Calculated properties

| Crystal | Case | Functional | Remark | κ_lat at room temperature with boundary scattering (L = 20 nm) [W/(m·K)] | κ_lat at room temperature with boundary scattering (L = 100 nm) [W/(m·K)] | κ_lat at room temperature with boundary scattering (L = 1000 nm) [W/(m·K)] |
|---|---|---|---|---|---|---|
| 4H-SiC | Au-for-C substitution, 4H polytype, C(h) site, q = +3, no phonon-carrier scattering, defect concentration 1×10²⁰ cm⁻³, directionally averaged | r2SCAN + T-matrix and Boltzmann transport | this method missed its lab check on dopants that give free carriers; the defect's scattering is probably a little low | 24.3 | 51.8 | 85.8 |